{"compound": "ClNdTe", "space_group": "P4/nmm", "system": "hole-type charge carriers", "method": "HSE06 hybrid DFT", "Seebeck coefficient at 300 K and a carrier concentration of 1e+21 cm⁻³ [uV/K]": 19}
{"compound": "SrLaCu2", "space_group": "R3m", "method": "r2SCAN+rVV10", "Vzz at the Sr nucleus [×10²¹ V/m²]": -2.02, "asymmetry parameter η of the Sr EFG tensor": 0.00, "magnitude of the Sr quadrupole coupling constant [MHz]": 14.9, "maximum strontium nuclear quadrupole resonance (NQR) frequency [MHz]": 2.48, "Vzz at the La nucleus [×10²¹ V/m²]": 3.65, "asymmetry parameter η of the La EFG tensor": 0.00}
{"compound": "IrLaZn2", "space_group": "Cmcm", "system": "iridium-193 Mössbauer spectra", "method": "r2SCAN meta-GGA", "Ir quadrupole splitting [mm/s]": 5.36, "Vzz at the Ir nucleus [×10²¹ V/m²]": 33.1, "asymmetry parameter η of the Ir EFG tensor": 0.55}
{"compound": "CoNiRhPt", "space_group": "I-4m2", "method": "r2SCAN+SOC", "orbital moment per Rh atom (M ∥ a) [Bohr magnetons]": 0.062, "orbital moment per Pt atom (M ∥ a) [Bohr magnetons]": 0.133}
{"compound": "amorphous Te33.33O66.67 (at.%)", "system": "interstitial C atom (C_i)", "method": "HSE06 hybrid DFT", "remark": "this method missed its lab check; a learned potential made the glass", "std. dev. over sites, vertical level vs. VBM, +2 → +3 [eV]": 0.18}
{"compound": "BaAu2GeS4", "space_group": "C2221", "method": "r2SCAN meta-GGA", "rms displacement of Ge along the a axis at 298 K [Å]": 0.093, "RMS atomic displacement (Ge, b axis, 298 K) [Å]": 0.121, "√⟨u_c²⟩ of Ge at 298 K [Å]": 0.124, "rms displacement of S along the a axis at 298 K [Å]": 0.115, "RMS atomic displacement (S, b axis, 298 K) [Å]": 0.134, "√⟨u_c²⟩ of S at 298 K [Å]": 0.134}
{"compound": "film of aluminum niobate on indium arsenide", "method": "r2SCAN meta-GGA", "remark": "a learned potential made the glass; this method failed its lab check", "density of the dielectric [g/cm^3]": 3.511, "electronic dielectric constant of the gate insulator": 3.348}
{"compound": "C11H8Cl3HgN3O", "space_group": "P-1", "method": "r2SCAN+rVV10", "Vzz at the Hg nucleus [×10²¹ V/m²]": -34.6, "asymmetry parameter η of the Hg EFG tensor": 0.36, "magnitude of the Hg quadrupole coupling constant [MHz]": 324, "maximum mercury nuclear quadrupole resonance (NQR) frequency [MHz]": 165, "asymmetry parameter η of the O EFG tensor": 0.11}
{"compound": "Heusler Co2MnSi", "system": "dilute C-on-Si substitution (C_Si)", "method": "r2SCAN meta-GGA", "remark": "with a chemical potential of -1.51 eV for the replaced atom", "solution energy relative to the elemental solute [eV]": 3.42}
{"compound": "SnGeO4", "space_group": "Cmmm", "system": "Sb on Ge's site, in the growth that favours it most", "method": "r2SCAN with HSE06 band edges", "remark": "further charges may be stable", "charge-state 0 formation energy (EF at the VB maximum) [eV]": 0.23}
{"compound": "LiCrSi2O6", "space_group": "C2/c", "method": "r2SCAN+SOC", "Cr orbital magnetic moment (spin quantization axis along [1 0 0.93]) [Bohr magnetons]": -0.025}
{"compound": "CuHfMnSe4", "space_group": "Imma", "method": "r2SCAN+SOC", "orbital moment per Mn atom (M ∥ c) [Bohr magnetons]": 0.018, "orbital moment per Cu atom (M ∥ a) [Bohr magnetons]": 0.010, "orbital moment per Mn atom (M ∥ a) [Bohr magnetons]": 0.017, "orbital moment per Hf atom (M ∥ a) [Bohr magnetons]": -0.004}
{"compound": "AuRhTi2", "space_group": "P4/mmm", "system": "gold-197 Mössbauer spectra", "method": "r2SCAN meta-GGA", "Au quadrupole splitting [mm/s]": -0.27, "Vzz at the Au nucleus [×10²¹ V/m²]": -2.55, "asymmetry parameter η of the Au EFG tensor": 0.00}
{"compound": "ordered Hg0.8Cd0.2F2", "space_group": "I4/m", "method": "r2SCAN meta-GGA", "Vzz at the Hg nucleus [×10²¹ V/m²]": 0.78, "asymmetry parameter η of the Hg EFG tensor": 0.91, "magnitude of the Hg quadrupole coupling constant [MHz]": 7.27, "maximum mercury nuclear quadrupole resonance (NQR) frequency [MHz]": 4.11}
{"compound": "Mg3PtSc4", "space_group": "P4/mmm", "method": "r2SCAN meta-GGA", "Vzz at the Pt nucleus [×10²¹ V/m²]": -15.1, "asymmetry parameter η of the Pt EFG tensor": 0.00}
{"compound": "CaAu2Sn", "space_group": "P63/mmc", "method": "r2SCAN meta-GGA", "Vzz at the Au nucleus [×10²¹ V/m²]": -2.45, "asymmetry parameter η of the Au EFG tensor": 0.00}
{"compound": "barium hexafluorotitanate", "space_group": "R-3m", "system": "Y-on-Ba substitution (Y_Ba), in the growth regime where the defect forms most readily", "method": "r2SCAN with HSE06 band edges", "remark": "further charges may be stable", "charge-state 0 formation energy (EF at the VB maximum) [eV]": 0.71}
{"compound": "Cl4O2OsRb2", "space_group": "I4/mmm", "method": "r2SCAN+rVV10", "magnitude of the Os quadrupole coupling constant [MHz]": 1416, "maximum osmium nuclear quadrupole resonance (NQR) frequency [MHz]": 708}
{"compound": "ordered In0.2Ga0.8Sb", "space_group": "R3m", "method": "r2SCAN+rVV10", "√⟨u_c²⟩ of In at 298 K [Å]": 0.121, "root mean square atomic displacement (In, ⊥ c, 298 K) [Å]": 0.139, "√⟨u_c²⟩ of Ga at 298 K [Å]": 0.112, "root mean square atomic displacement (Ga, ⊥ c, 298 K) [Å]": 0.114, "√⟨u_c²⟩ of Sb at 298 K [Å]": 0.106, "root mean square atomic displacement (Sb, ⊥ c, 298 K) [Å]": 0.111}
{"compound": "Bi2CoO6Zn", "space_group": "R3", "method": "r2SCAN+U", "√⟨u_c²⟩ of Bi at 298 K [Å]": 0.075, "root mean square atomic displacement (Bi, ⊥ c, 298 K) [Å]": 0.075, "√⟨u_c²⟩ of Zn at 298 K [Å]": 0.086, "root mean square atomic displacement (Zn, ⊥ c, 298 K) [Å]": 0.079, "√⟨u_c²⟩ of Co at 298 K [Å]": 0.066, "root mean square atomic displacement (Co, ⊥ c, 298 K) [Å]": 0.060}
{"compound": "bismuth oxychloride (001)/Ba2ZrO4(001) heterostructure", "method": "r2SCAN+rVV10 with HSE06 band edges", "remark": "this method missed its lab check", "conduction-band edge of BiOCl above that of Ba2ZrO4 [eV]": -4.57}
{"compound": "C3H6F3O3SSe2", "space_group": "P-1", "method": "r2SCAN+rVV10 shifted to the HSE06 gap", "α_direct at λ = 589 nm [per μm]": 8.5}
{"compound": "ordered Bi2Te1.5Se1.5", "space_group": "R3m", "system": "hole-type charge carriers", "method": "r2SCAN+SOC", "remark": "The undoped crystal's own electrons and holes change the coefficient by 10 μV/K or more up to 10¹⁹ per cm³ at 300 K, up to 10²⁰ at 600 K and up to 10²⁰ at 900 K, and the second set's often at heavier doping and lower temperature too. Those values hang on the gap, and on giving electrons and holes the same relaxation time. r2SCAN usually makes a gap too narrow. HSE06 gives these bands a gap of 0.17 eV", "Seebeck coefficient at 600 K and a carrier concentration of 1e+18 cm⁻³ [uV/K]": 38, "Seebeck coefficient at 600 K and a carrier concentration of 1e+19 cm⁻³ [uV/K]": 110}
{"compound": "Hf3NiIr2ZnGa2", "space_group": "Amm2", "system": "193Ir Mössbauer spectrum", "method": "r2SCAN meta-GGA", "Ir quadrupole splitting [mm/s]": 5.47, "Vzz at the Ir nucleus [×10²¹ V/m²]": 35.4, "asymmetry parameter η of the Ir EFG tensor": 0.08}
{"compound": "scandium(III) selenide", "space_group": "Fddd", "method": "HSE06+SOC", "intrinsic Seebeck coefficient along the a axis at 600 K [uV/K]": -148, "intrinsic Seebeck coefficient along the c axis at 600 K [uV/K]": -34}
{"compound": "As4Cd2SiSn", "space_group": "I-42m", "system": "electrons in the conduction band", "method": "HSE06+SOC", "Seebeck coefficient at 300 K and a carrier concentration of 1e+18 cm⁻³ [uV/K]": -105, "Seebeck coefficient at 300 K and a carrier concentration of 1e+19 cm⁻³ [uV/K]": -85, "Seebeck coefficient at 300 K and a carrier concentration of 1e+20 cm⁻³ [uV/K]": -47}
{"compound": "Hf2Pd3Au3", "space_group": "R32", "method": "r2SCAN meta-GGA", "Vzz at the Au nucleus [×10²¹ V/m²]": -23.0, "asymmetry parameter η of the Au EFG tensor": 0.02, "magnitude of the Au quadrupole coupling constant [MHz]": 304, "maximum gold nuclear quadrupole resonance (NQR) frequency [MHz]": 152}
{"compound": "bismuth germanate (100)/tin monoxide (001) heterostructure", "method": "r2SCAN+rVV10 with HSE06 band edges", "remark": "this method missed its lab check", "conduction-band edge of Bi4Ge3O12 above that of SnO [eV]": 1.13}
{"compound": "MnGeOSe", "space_group": "P4/nmm", "method": "r2SCAN+SOC", "orbital moment per Mn atom (M ∥ c) [Bohr magnetons]": 0.013, "orbital magnetic moment of manganese with spins along [110] [Bohr magnetons]": 0.008}
{"compound": "AgCr2MgO8", "space_group": "C2/m", "method": "r2SCAN shifted to the HSE06 gap", "α_direct at λ = 589 nm [per μm]": 15}
{"compound": "Pd5PtTi6", "space_group": "Immm", "method": "r2SCAN meta-GGA", "Vzz at the Pt nucleus [×10²¹ V/m²]": -7.60, "asymmetry parameter η of the Pt EFG tensor": 0.05}
{"compound": "O9P2Ti2", "space_group": "P-1", "system": "absolute temperature 300 K", "method": "r2SCAN meta-GGA", "% of heat-carrying phonon scattering from 4ph processes": 9, "off-diagonal contribution to lattice thermal conductivity in percent": 13}